Simulation summary

crystal	symmetry	system	functional	result
In2AlGaP3As	Cm	-	r2SCAN meta-GGA	lowest optical phonon at the zone centre (negative if imaginary) 67.64 cm⁻¹; mean electronic relative permittivity 9.384; long-wavelength refractive index (mean over directions) 3.063
Au1 C2 Sn1 V4	P-6m2	-	PET-OMAD-S (machine-learned potential)	lowest optical phonon at the zone centre (negative if imaginary) 68.26 cm⁻¹
Ge2 Ni1 Pd1 Si2	R-3m	-	r2SCAN meta-GGA	lowest optical phonon at the zone centre (negative if imaginary) 56.29 cm⁻¹
ordered GaTe$_{0.25}$S$_{0.75}$	P3m1	(0001) plane strained biaxially by -1.5%	rVV10	lowest optical phonon at the zone centre (negative if imaginary) 19.80 cm⁻¹
Cu1 Ge1 Ti2	P4/mmm	(001) plane strained biaxially by -0.5%	PET-OMat-S (machine-learned potential)	lowest optical phonon at the zone centre (negative if imaginary) 125.1 cm⁻¹
CdZn3S3Te	Cm	+3% uniaxial strain along [100], other dimensions held	revPBE0	lowest optical phonon at the zone centre (negative if imaginary) 41.79 cm⁻¹
Ba3 O9 Pb1 Zr2	P-3m1	-	MACE-MPA-0 (machine-learned potential)	lowest optical phonon at the zone centre (negative if imaginary) -49.91 cm⁻¹
Li2 O1	P4$_{2}$/mnm	-	DFT-LDA	lowest optical phonon at the zone centre (negative if imaginary) 141.4 cm⁻¹
Ca2GeTe2F2	P-4m2	-	DFT (PBEsol)	lowest optical phonon at the zone centre (negative if imaginary) 32.64 cm⁻¹; mean electronic relative permittivity 7.739; long-wavelength refractive index (mean over directions) 2.782
Tl2CdPbBr6	R3	on the lattice of Tl2SrPbBr6	DFT (PBEsol)	lowest optical phonon at the zone centre (negative if imaginary) 23.59 cm⁻¹; mean electronic relative permittivity 4.670; long-wavelength refractive index (mean over directions) 2.161
ordered Mg$_{0.4}$Cd$_{0.4}$Zn$_{0.2}$S	I-4m2	-	DFT (PBEsol)	lowest optical phonon at the zone centre (negative if imaginary) 45.99 cm⁻¹; mean electronic relative permittivity 5.298; mean lattice thermal conductivity at 300 K 7.409 W/(m K); lattice thermal conductivity across the c axis at 300 K 8.574 W/(m K); mean lattice thermal conductivity at 300 K with a single isotope of each element 7.625 W/(m K); long-wavelength refractive index (mean over directions) 2.302
Cu6 Ir1 Sc1	Fm-3m	-	DFT (PBEsol)	lowest optical phonon at the zone centre (negative if imaginary) 54.78 cm⁻¹; electron-phonon coupling constant λ 0.332; electrons' mean free path at 300 K 5.542 nm
ordered V$_{5}$In$_{0.5}$Ga$_{0.5}$	C2/m	+2% biaxial (100) strain at constant perpendicular cell length	PET-OMAD-S (machine-learned potential)	lowest optical phonon at the zone centre (negative if imaginary) 66.74 cm⁻¹
PtPdSi	F-43m	-	HSEsol	lowest optical phonon at the zone centre (negative if imaginary) 186.4 cm⁻¹
O3 S1	P2$_{1}$/c	-	rVV10	lowest optical phonon at the zone centre (negative if imaginary) 47.24 cm⁻¹
chalcopyrite CuGaS$_{2}$	-	-2% uniaxial deformation along [110]	HSE06 hybrid DFT	lowest optical phonon at the zone centre (negative if imaginary) 80.27 cm⁻¹